Simulation summary

SevenNet-0 (machine-learned potential) gives palladium incorporated on the cobalt sublattice (site 1 of 2) in Co3Fe5B8 (space group Cm) (1/6 substitution) a ΔE_sub of 1.70 eV.

PET-OMat-S (machine-learned potential) predicts that tungsten incorporated on the scandium sublattice (12-fold site) in Pd4Sc5Si6 (space group C2/m) (1/10 substitution) has a ΔE_sub of 2.69 eV.

PET-OMat-S (machine-learned potential) predicts that lead incorporated on the indium sublattice (site 2 of 2) in Al4In2N5As (space group P3m1) (1/8 substitution) has a ΔE_sub of 2.35 eV.

BLYP gives Ti substituting for W in D019 WCo3 (space group P63/mmc) (1 in 6) (remark: doubtful: it includes the strain energy of another functional's geometry) a ΔE_sub of -0.93 eV.

LDA predicts that germanium incorporated on the aluminum sublattice (6-fold site) in Al7Cu2Sc3 (space group C2/m) (1/21 substitution) (remark: doubtful: it includes the strain energy of another functional's geometry) has a ΔE_sub of 0.13 eV.

r²SCAN+D3(BJ) predicts that vanadium incorporated on the titanium sublattice (site 1 of 2) in hexagonal BTO (1/6 substitution) (remark: doubtful: the cell's symmetry or starting geometry may have kept it from a lower structure) has a ΔE_sub of 2.40 eV.

r²SCAN+rVV10 gives Cr substituting for Fe (site 3 of 5) in Fe14AlSi (space group P4/mmm) (1 in 28) (remark: doubtful: it includes the strain energy of another functional's geometry) a ΔE_sub of 0.67 eV.

r²SCAN+D3(BJ)-ATM gives fluorine incorporated on the oxygen sublattice (next to 1 Ti) in Ti2ZrBa3O9 (space group Amm2) (1/18 substitution) a ΔE_sub of -0.27 eV.

HSE06 gives Mo substituting for Ta in TaAu5 (space group Amm2) (1 in 6) a ΔE_sub of 1.02 eV.

PBEsol predicts that scandium incorporated on the lanthanum sublattice in lanthanum(III) tungstate (La2W3O12) (space group C2/c) (1/4 substitution) has a ΔE_sub of 1.41 eV.

PBEsol predicts that gallium incorporated on the aluminum sublattice (next to 12 Al) in Al5Cu2 (space group R-3m) (1/35 substitution) has a ΔE_sub of 0.06 eV.

PBEsol gives Ca substituting for Rb in Rb2LiInF6 (space group Fm-3m) (1 in 8) a ΔE_sub of -0.23 eV.

HSE06 gives calcium incorporated on the rubidium sublattice in Mo2LaRbO8 (space group P4/nnc) (1/4 substitution) (remark: doubtful: it includes the strain energy of another functional's geometry) a ΔE_sub of 0.38 eV.

TM predicts that Ni substituting for Al in MgAl2O4 (space group Cmcm) (1 in 20) (remark: doubtful: it includes the strain energy of another functional's geometry) has a ΔE_sub of 5.68 eV.

r²SCAN+rVV10 gives Pb substituting for Tl (next to 2 At and 4 Br) in Tl4Br3At (space group Cmmm) (1 in 16) (remark: doubtful: it includes the strain energy of another functional's geometry) a ΔE_sub of 1.30 eV.

MACE-MPA-0 (machine-learned potential) predicts that Rb substituting for Ba in Na3Ba3SbBi2 (space group P31m) (1 in 9) has a ΔE_sub of 1.21 eV.

HSE06 predicts that silicon incorporated on the aluminum sublattice (site 3 of 3) in AlScN2 (space group C2/m) (1/8 substitution) (remark: doubtful: it includes the strain energy of another functional's geometry) has a ΔE_sub of 2.34 eV.

PBEsol predicts that Rh substituting for Si in Co2HfSi2 (space group I4/mmm) (1 in 10) has a ΔE_sub of 2.19 eV.

r2SCAN predicts that selenium incorporated on the arsenic sublattice (site 5 of 6) in Ga4PAs3 (space group Pm) (1/12 substitution) (remark: doubtful) has a ΔE_sub of 0.70 eV.

PET-OMat-S (machine-learned potential) gives gold incorporated on the nickel sublattice (site 1 of 5) in Ni14FeCr (space group P4/mmm) (1/28 substitution) a ΔE_sub of 0.44 eV.

PBEsol gives potassium incorporated on the lithium sublattice in lithium peroxide (LiO) (space group P4_2/mnm) (1/16 substitution) a ΔE_sub of 1.53 eV.

r²SCAN+rVV10 predicts that tellurium incorporated on the arsenic sublattice in In2AgAsS2 (space group I-4m2) (1/5 substitution) (remark: doubtful: it includes the strain energy of another functional's geometry) has a ΔE_sub of 0.71 eV.

r2SCAN gives Zr substituting for Ti (next to 12 Mn and 4 Ti) in Ti3Mn8Ga (space group P3m1) (1 in 9) a ΔE_sub of 0.53 eV.

HSE06 predicts that chlorine incorporated on the sulfur sublattice (site 1 of 3) in a sheet of Zr2S3Se (1/18 substitution) (remark: doubtful: it includes the strain energy of another functional's geometry) has a ΔE_sub of -0.09 eV.

PBEsol gives Ga substituting for Ge (next to 1 C) in Ge5Si9C2 (space group Pmm2) (1 in 20) a ΔE_sub of 0.20 eV.

r²SCAN+rVV10 gives hafnium incorporated on the actinium sublattice in BiAcNa2Se4 (space group P2/m) (1/4 substitution) a ΔE_sub of 2.49 eV.

r²SCAN+SOC predicts that silicon incorporated on the arsenic sublattice (next to 4 In) in AlIn3As2Sb2 (space group Pmm2) (1/8 substitution) (remark: doubtful: it includes the strain energy of another functional's geometry) has a ΔE_sub of 1.53 eV.

MACE-MPA-0 (machine-learned potential) gives hafnium incorporated on the niobium sublattice in pyrochlore potassium niobium oxide (1/8 substitution) a ΔE_sub of -2.01 eV.

r²SCAN+rVV10 gives platinum incorporated on the cobalt sublattice (site 1 of 3) in Ni3Co5 (space group Cmmm) (1/20 substitution) (remark: doubtful: it includes the strain energy of another functional's geometry) a ΔE_sub of -0.23 eV.

PET-OMat-S (machine-learned potential) predicts that S substituting for I in CsMgI3 (space group P63/mmc) (1 in 18) has a ΔE_sub of 1.60 eV.

BEEF-vdW gives P substituting for Se (site 1 of 2) in Y5PtSe4 (space group Fmmm) (1 in 12) (remark: doubtful: it includes the strain energy of another functional's geometry) a ΔE_sub of 0.21 eV.

LDA predicts that carbon incorporated on the oxygen sublattice in antiperovskite SnCa3O (space group Pm-3m) (1/8 substitution) (remark: doubtful: it includes the strain energy of another functional's geometry) has a ΔE_sub of 8.11 eV.